Compound & System & Functional & Remark & Energy relative to the P1 phase [meV atom⁻¹] \\
\hline
rhombohedral potassium iodate & starting from the R3m structure & rSCAN & doubtful: it includes the strain energy of another functional's geometry & 7.27 \\
cubic tungsten trioxide & - & DFT-PBE & - & -7.14 \\